First-principles data

rev-vdW-DF2 gives AsP2S6 in P-31m a calculated band gap E_g of 0.0 eV.
HISS predicts that a neutral S-on-As antisite in AgCu2AsS4 in I-42m (40-atom cell) (remark: doubtful) has a calculated largest gap near E_F of 0.891 eV.
r²SCAN+rVV10 gives BeLa3CrS7 in P63 (remark: not the ground state) a maximum local spin moment of 2.859 Bohr magnetons.
PBEsol+D3(BJ) predicts that Cs2As2P in Fmmm (remark: doubtful: the cell and its end members may not have kept one structure) has a mixing enthalpy with respect to Fmmm Cs2As3 and Fmmm Cs2P3 of 23.46 meV per atom.
optB88-vdW predicts that the (010) face of TiHf2NbO8 (titanium hafnium niobium oxide) in Cmmm (10.2 Å thick layer) (remark: doubtful) has a workfunction of 4.0 eV.
rev-vdW-DF2 gives the (001) face of Pd8InGa2 intermetallic in Immm (18.2 Å thick layer) a calculated band gap E_g of 0.0 eV.
r²SCAN predicts that a neutral Ga-site vacancy (V_Ga) in Zr4IrGa intermetallic in P4/mcc (24-site supercell) has an electronic density of states near the Fermi level (within about 0.4 eV) of 1.138 states/eV per atom.
PBEsol predicts that the (11-20) surface of CsTlZn2Sb2 in P-3m1 (9.0 Å film) has a surface energy of 0.4 J/m2.
rVV10 predicts that CrGaSe3 (chromium gallium selenide) in Cmc21 has a net spin moment of 0.6 μB per atom.
r²SCAN predicts that La2Zr2O5Te2 in I4/mmm has a lattice parameter along the a axis of 4.111 Å and a c-axis lattice parameter of 27.55 Å.
rMS-RPBEl predicts that Cu substituting for Pt (Cu_Pt) in orthorhombic PtSi (substituted fraction x = 1/16) (remark: doubtful: it includes the strain energy of another functional's geometry) has a substitutional energy of 1.6 eV.
r²SCAN gives the (101) face of Y8Al intermetallic in I4/mmm (8.7 Å thick layer) a workfunction of 3.0 eV.
r²SCAN predicts that Ru substituting for W in 2H-WTe2 in P63/mmc (25% Ru) (remark: doubtful: the moment doesn't fit the electron count, so bands are partly filled on this k-mesh) has a total magnetization of the cell of 0.673 Bohr magnetons and a maximum local spin moment of 0.479 Bohr magnetons.
PBEsol+DMFT gives a neutral Ni vacancy (site 1 of 5) in TaNi14Ga in P4/mmm (32-atom cell) a largest paramagnetic-state d-shell local moment at long times of 0.369 Bohr magnetons and a maximum equal-time d-shell moment of 1.049 Bohr magnetons.
PBEsol predicts that InAl2As3 (indium aluminum arsenide) in Cc has an average electron effective mass of 0.07 m_e.
r²SCAN predicts that a neutral Rh antisite on the P site (Rh_P) (site 2 of 2) in RhAsP in P1 (pure-element reservoirs, 36-atom supercell) has an E_f of 2.4 eV.
SCAN+rVV10 predicts that Ga2V2O7 (gallium vanadium oxide) in C2/m (remark: doubtful: it includes the strain energy of another functional's geometry) has a formation energy from the elements of -2.4 eV per atom.
HSE06 predicts that a neutral Ti antisite on the Rh site (Ti_Rh) in Ti2CrRh intermetallic in P4/mmm (32-site supercell) has an electronic density of states near the Fermi level (within about 0.4 eV) of 0.624 states/eV per atom.
r²SCAN predicts that Co substituting for Rh in NbRhSi in Pnma (1 in 8) has a lattice parameter along the a axis of 6.388 Å, a lattice parameter b of 3.735 Å, a c-axis lattice parameter of 7.273 Å, an average bond length at the dopant site (4 nearest neighbors) of 2.348 Å and a lattice volume change on a per-atom basis of -1.159 %.
evGW0@PBEsol predicts that La4Cu4S7O in R3m has a calculated band gap E_g of 2.6 eV.
HSE06 gives Co substituting for Ni (Co_Ni) in V6IrNi intermetallic in Pm-3 (substituted fraction x = 1/4) a substitutional energy of 0.3 eV.
PBEsol predicts that the (110) face of CoPtSi (cobalt platinum silicide) in F-43m (7.7 Å thick layer) has an electronic density of states near the Fermi level (within about 0.2 eV) of 0.791 states/eV per atom, a spin polarization near the Fermi level of -40.71 % and a maximum local spin moment of 0.848 Bohr magnetons.
HSE06 predicts that the (11-20) surface of RbMgCrBr6 in P312 (10.0 Å film) has a calculated band gap E_g of 2.3 eV.
r²SCAN gives Ag substituting for Cu (site 2 of 4) in SrCa3Cu4 in P3m1 (1 in 16) a substitutional energy of -0.1 eV.